Ru(CO) on RuAl(100) with Al termination and an O precoverage of 16.7 per nm², in-plane cell area 1.07 nm² by RPBE//rev-vdW-DF2 (remark: the same calculation in rev-vdW-DF2 missed its lab check on clean surfaces; the surface itself rearranges; the layer rearranges into a lower form than its reference; the layer has a lower arrangement that the search missed) => E_f (vs. Ru(s), CH4(g), H2O(g), H2(g)) 3.28 eV
BOC(CH3)(CHC(CH3)(O))(ads) on Rh(100) by rev-vdW-DF2 (remark: this method missed its lab check) => ΔE_form (ref. BH3(g), H2O(g), CH4(g), H2(g)) 1.19 eV
CHCHCCHCCHCH on η2-CuAl(001) with mixed Al/Cu termination (cell axes ordered b < c < a) by optB88-vdW//rev-vdW-DF2 (remark: the same calculation in rev-vdW-DF2 missed its lab check) => formation energy w.r.t. CH4(g) + H2(g) 8.02 eV
atomic O on mixed-terminated (Al/Co) CoAl(110) pre-dosed with 13.2 O per nm², in-plane cell area 0.91 nm² by RPBE//rev-vdW-DF2 (remark: the same calculation in rev-vdW-DF2 missed its lab check on clean surfaces; the surface itself rearranges; the layer rearranges into a higher form than its reference, and a lower one may exist; an adsorbed state may be short-lived; may include a further rebuilding of the surface) => formation energy w.r.t. H2O(g) + H2(g) 1.11 eV, shift in adsorption energy vs. the clean surface (positive if weaker) 1.42 eV